Computed values

At the GGA-PBEsol level, the Σ13(510) symmetric tilt grain boundary about the [001] axis in fcc iridium (remark: not checked against measurements) shows a work of separation of 4.89 J/m². According to RPBE, the Σ9(552)/(-1-12)[1-10] asymmetric tilt grain boundary of fcc aluminum (remark: not checked against measurements) has a work of separation of 1.29 J/m². According to GGA-PBEsol, the L1_2 Al3Sc(111)/Cl/L1_2 Al3Sc(111) junction with 8.1 Cl atoms/nm² (sequence given from the bottom, parallel close-packed rows, twinned leads) (remark: the same calculation in r2SCAN missed its lab check; an idealized interface; the parted faces rebuild; a lower structure may exist) has a work of separation (at the weakest cut) of 0.31 J/m². At the RPBE level, the (413) twin interface in C11b-type WSi2 (remark: not checked against measurements) shows a work of separation of 2.73 J/m². According to r²SCAN, the bcc tungsten (110) junction containing 3.5 sulfur atoms per square nanometre at the interface (sequence from the lowest layer up, close-packed atomic rows parallel to each other) (remark: this method missed its lab check; an idealized interface) has a work of separation (at the weakest cut) of 4.59 J/m². At the RPBE level, the Σ33 (225)[1-10] STGB in CsCl-type IrAl (remark: not checked against measurements) shows a work of separation of 3.05 J/m². At the RPBE level, the Σ11 [1-10] (441)_1/(-2-25)_2 asymmetric tilt boundary in an fcc Cu bicrystal (remark: not checked against measurements; a lower structure may exist; the work of separation may be too high; may not be converged; may depend on the cell's size) shows a work of separation of 2.12 J/m². According to r²SCAN, the Σ21 (111) twist grain boundary in rock-salt TiN (remark: not checked against measurements; the work of separation may be too high; may not be converged) has a work of separation of 4.11 J/m². At the r²SCAN level, the Σ3(11-1)/(-1-15)[1-10] asymmetric tilt GB in diamond cubic Si (remark: not checked against measurements; a lower structure may exist) shows a work of separation of 2.50 J/m². At the GGA-PBEsol level, the (100) twin boundary in monoclinic HfO2 (remark: not checked against measurements) shows a work of separation of 3.51 J/m². According to r²SCAN, the fcc Rh(111)/Cl (7.1 atoms/nm²)/fcc Rh(111) interface (sequence given from the bottom, parallel close-packed rows, twinned leads) (remark: this method missed its lab check; an idealized interface) has a work of separation (at the weakest cut) of 1.53 J/m². According to r²SCAN, the Σ53 (950)[001] symmetric tilt grain boundary in bcc Ta (remark: not checked against measurements; may depend on the cell's size) has a work of separation of 3.94 J/m².